## t-HfO2 (space group P42/nmc) co-doped with 6.25% Y and 3.12% Si on cation sites plus 1.56% compensating V_O per O site, cell and ions relaxed to zero stress, single Hf29Y2SiO63 SQS cell
LDA results
remark: the same calculation in r2SCAN+rVV10 missed its lab check
tr(ε^S)/3 (static, relative): 34.6
lowest principal static κ at fixed strain: 22.9
middle principal static relative permittivity at fixed strain: 37.8
maximum principal static dielectric constant, strain-clamped: 43.2

## tetragonal (P42/nmc) ZrO2 with Ca on 3.12% of the cation sites and compensating vacancies on 1.56% of the O sites, clamped to the polar phase's (001) plane at -1% biaxial strain, in its own lowest orientation, one quasi-random Zr31CaO63 cell
r²SCAN results
remark: the same calculation in r2SCAN+rVV10 missed its lab check
tr(ε^S)/3 (static, relative): 47.6
ε_⊥ at constant strain (4-fold axis in-plane): 65.3
lowest principal static κ at fixed strain: 19.4
middle principal static relative permittivity at fixed strain: 56.3
maximum principal static dielectric constant, strain-clamped: 67.3